Simulation summary

Task: estimate the r2SCAN+rVV10 result for the reaction Si(NCO)4 → Si(NCO)3* + NCO* at a full inhibitor layer of aniline (bound by aniline → C6H6N* + ½ H2; 2.6 per nm²), less one molecule per cell, on Mo (110), bare (1.54 nm² cell) (remark: not checked against measurements).
Answer: TS energy relative to separated reactants -3.05 eV, ΔE_TS = E_TS(with inhibitor) − E_TS(without inhibitor), best site on each surface 1.15 eV and reaction energy to the adsorbed products, relative to the separated reactants -3.16 eV

Q: What does rev-vdW-DF2//r2SCAN+rVV10 give for the reaction Al(iBu)3 → Al(iBu)2* + iBu* (Al(iBu)3 = triisobutylaluminium) at a full inhibitor layer of aniline (bound by aniline → C6H6N* + ½ H2; 2.7 per nm²), less one molecule per cell, on W (110), bare (1.48 nm² cell) (remark: not checked against measurements; from a constrained structure, not a true saddle)?
A: The TS energy relative to separated reactants is -0.85 eV, the activation barrier relative to the adsorbed state is 0.71 eV and the ΔE_TS = E_TS(with inhibitor) − E_TS(without inhibitor), best site on each surface is 1.74 eV.

Q: What does optB88-vdW//r2SCAN+rVV10 give for the reaction O-H* + Ru(tmm)(CO)3 → O-Ru(CO)3(tmm·H)* (Ru(tmm)(CO)3 = tricarbonyl(trimethylenemethane)ruthenium) at a full inhibitor layer of pyridine (bound by pyridine → C5H4N* + H*; 2.0 per nm²), less one molecule per cell, on OH-terminated a-MoO3 (4.1 OH/nm²) as a model for molybdenum native oxide (1.46 nm² cell) (remark: not checked against measurements; a structure isn't fully relaxed; from a constrained structure, not a true saddle; one patch of a glass that a learned potential made)?
A: The TS energy relative to separated reactants is -0.15 eV, the activation barrier relative to the adsorbed state is 0.77 eV and the ΔE_TS = E_TS(with inhibitor) − E_TS(without inhibitor), best site on each surface is -0.15 eV.

Task: estimate the rev-vdW-DF2//r2SCAN+rVV10 result for the reaction [C6H6N]H* + Ru(EtCp)2 → [C6H6N]Ru(EtCp)* + EtCpH (Ru(EtCp)2 = bis(ethylcyclopentadienyl)ruthenium) at a full inhibitor layer of aniline (bound by aniline → aniline*; 3.3 per nm²), less one molecule per cell, on amorphous HfO2 with 6.7 F per nm² (1.19 nm² cell) (remark: not checked against measurements; an unconfirmed saddle; one patch of a glass that a learned potential made; other bonds change too; the slab has a lower form).
Answer: TS energy relative to separated reactants 2.07 eV and activation barrier relative to the adsorbed state 3.04 eV

Q: What does rev-vdW-DF2//r2SCAN+rVV10 give for the reaction Mn(iPr-amd)2 → Mn(iPr-amd)* + iPr-amd* (Mn(iPr-amd)2 = bis(N,N'-diisopropylacetamidinato)manganese) on Cu (111), bare (1.48 nm² cell) (remark: r2SCAN+rVV10 missed its lab check on barriers; from a constrained structure, not a true saddle)?
A: The TS energy relative to separated reactants is -1.66 eV.

Task: estimate the rev-vdW-DF2//r2SCAN+rVV10 result for the reaction Mo(PhEt)(PhEt·H)* + H2 → MoH(PhEt)(PhEt·H)* + H* (with that H on an atom that held the fragment) on O-Mo(PhEt)(PhEt·H)*-modified a-Ta2O5 (4.7 OH per square nanometre), the chemisorbed product of O-H* + Mo(PhEt)2 → O-Mo(PhEt)(PhEt·H)* (1.27 nm² cell) (remark: not checked against measurements; a higher saddle may lie on the way; a lower path may exist; one patch of a glass that a learned potential made; the precursor's own reaction is doubtful; the reference surface isn't in its lowest form; the slab has a lower form; the surface rearranged as it relaxed).
Answer: TS energy relative to separated reactants 1.20 eV

Task: estimate the r2SCAN+rVV10 result for the reaction Mo(C6H6)2 → Mo(C6H6)* + C6H6 on amorphous TiO2 with 4.1 OH/nm² (1.46 nm² cell) (remark: this method missed its lab check on barriers; a lower path may exist; a spin crossing wasn't calculated; a structure isn't fully relaxed; one patch of a glass that a learned potential made; the saddle covers only part of the step; the saddle may be that of another motion).
Answer: TS energy relative to separated reactants -0.26 eV

Task: estimate the rev-vdW-DF2//r2SCAN+rVV10 result for the reaction O-H* + Ru(EtCp)2 → O-Ru(EtCp)* + EtCpH (Ru(EtCp)2 = bis(ethylcyclopentadienyl)ruthenium) at a full inhibitor layer of phenol (bound by phenol + OH* → C6H5O* + H2O; 4.1 per nm²), less one molecule per cell, on amorphous SiO2 with 4.1 OH/nm² (1.45 nm² cell) (remark: not checked against measurements; from a constrained structure, not a true saddle; one patch of a glass that a learned potential made; the slab has a lower form).
Answer: TS energy relative to separated reactants 5.28 eV and activation barrier relative to the adsorbed state 6.06 eV

Task: estimate the HSE06-D3(BJ)//r2SCAN+rVV10 result for the reaction HfCl4 → HfCl3* + Cl* at a full inhibitor layer of (dimethylamino)trimethylsilane (bound by SiMe3(NMe2) + H* → SiC3H9* + C2H7N; 2.8 per nm²), less one molecule per cell, on wurtzite-phase ZnO(0001) hydroxylated to a coverage of 5.6 bridge-bonded OH per nm² (1.44 nm² cell) (remark: not checked against measurements; the polar slab has an unscreened field).
Answer: TS energy relative to separated reactants -3.38 eV, activation barrier relative to the adsorbed state 0.52 eV and reaction energy to the adsorbed products, relative to the separated reactants -3.50 eV

Q: What does rev-vdW-DF2//r2SCAN+rVV10 give for the reaction [C4H9S]* + MoO2Cl2 → Cl* + [C4H9S]MoO2Cl at a full inhibitor layer of butanethiol (bound by BuSH → C4H9S* + ½ H2; 5.6 per nm²) on bare TiN(100) slab (1.78 nm² cell) (remark: not checked against measurements; from a constrained structure, not a true saddle; the reference layer relaxed to a lower form; the top may be a constrained point on the way into the layer)?
A: The TS energy relative to separated reactants is 1.29 eV.

Task: estimate the rev-vdW-DF2//r2SCAN+rVV10 result for the reaction [C8H17S]* + HfCp(NMe2)3 → NMe2* + [C8H17S]Hf(C5H5)(NMe2)2 (HfCp(NMe2)3 = (cyclopentadienyl)tris(dimethylamido)hafnium) at a full inhibitor layer of 1-octanethiol (bound by OctSH → C8H17S* + ½ H2; 5.7 per nm²), less one molecule per cell, on Ru (0001), bare (1.57 nm² cell) (remark: not checked against measurements; from a constrained structure, not a true saddle; the reference layer relaxed to a lower form).
Answer: TS energy relative to separated reactants 5.47 eV and activation barrier relative to the adsorbed state 6.01 eV

Task: estimate the RPBE//r2SCAN+rVV10 result for the reaction HfCp(OMe)3 → Hf(OMe)3* + C5H5* (HfCp(OMe)3 = (cyclopentadienyl)trimethoxohafnium) on disordered RuO2 layer on Ru(0001), with 3.8 OH per nm² (a model of ruthenium's native oxide) (1.57 nm² cell) (remark: r2SCAN+rVV10 missed its lab check on barriers; a lower path may exist; its electronic state is in doubt; one patch of a glass that a learned potential made).
Answer: TS energy relative to separated reactants 2.80 eV

Task: estimate the HSE06-D3(BJ)//r2SCAN+rVV10 result for the reaction O-H* + Ru(EtCp)2 → O-Ru(EtCp)* + EtCpH (Ru(EtCp)2 = bis(ethylcyclopentadienyl)ruthenium) at a full inhibitor layer of (dimethylamino)trimethylsilane (bound by SiMe3(NMe2) + H* → SiC3H9* + C2H7N; 2.8 per nm²) on model of the native oxide film on cobalt, wurtzite CoO(0001) with bridging OH at a surface density of 5.7 nm⁻² (1.40 nm² cell) (remark: not checked against measurements; from a constrained structure, not a true saddle).
Answer: TS energy relative to separated reactants 5.51 eV, activation barrier relative to the adsorbed state 6.16 eV and ΔE_TS = E_TS(with inhibitor) − E_TS(without inhibitor), best site on each surface 4.34 eV

Q: What does optB88-vdW//r2SCAN+rVV10 give for the reaction O-H* + SiCl4 → O-SiCl3* + HCl on amorphous Al2O3 with 7.2 OH per nm² (1.11 nm² cell) (remark: r2SCAN+rVV10 missed its lab check on barriers; a lower path may exist; an adduct forms first, over the path's highest saddle; one patch of a glass that a learned potential made; other bonds change too; the slab has a lower form)?
A: The transition-state energy (relative to the separated reactants, after an earlier step) is -0.70 eV.

Q: What does optB88-vdW//r2SCAN+rVV10 give for the reaction [C6H6N]* + MoO2Cl2 → Cl* + [C6H6N]MoO2Cl at a full inhibitor layer of aniline (bound by aniline → C6H6N* + ½ H2; 3.0 per nm²) on Rh (111), bare (0.99 nm² cell) (remark: not checked against measurements; an unconfirmed saddle; its electronic state is in doubt; r2SCAN+rVV10's magnetism here may be an artefact)?
A: The TS energy relative to separated reactants is -0.17 eV and the activation barrier relative to the adsorbed state is 0.90 eV.

Q: What does optB88-vdW//r2SCAN+rVV10 give for the reaction Hf(NMe2)4 → C8H23HfN4* + H* (by C-H scission; Hf(NMe2)4 = tetrakis(dimethylamido)hafnium) at a full inhibitor layer of butanal (bound by butanal → C4H7O* + ½ H2; 5.4 per nm²), less one molecule per cell, on Pt (111), bare (1.67 nm² cell) (remark: not checked against measurements; the reference layer relaxed to a lower form)?
A: The TS energy relative to separated reactants is 0.08 eV, the activation barrier relative to the adsorbed state is 1.01 eV and the ΔE_TS = E_TS(with inhibitor) − E_TS(without inhibitor), best site on each surface is 3.00 eV.

Q: What does rev-vdW-DF2//r2SCAN+rVV10 give for the reaction Hf(NMe2)4 → C8H23HfN4* + H* (by C-H scission, on the surface's metal atoms; Hf(NMe2)4 = tetrakis(dimethylamido)hafnium) at a full inhibitor layer of bis(dimethylamino)dimethylsilane (bound by SiMe2(NMe2)2 → SiC4H12N* + C2H6N*; 1.3 per nm²) on uncovered cubic TaN(100) in a distorted form (1.54 nm² cell) (remark: not checked against measurements; its electronic state is in doubt; the ideal slab's distortion is peculiar to this cell)?
A: The TS energy relative to separated reactants is 0.65 eV, the activation barrier relative to the adsorbed state is 1.38 eV and the ΔE_TS = E_TS(with inhibitor) − E_TS(without inhibitor), best site on each surface is 3.48 eV.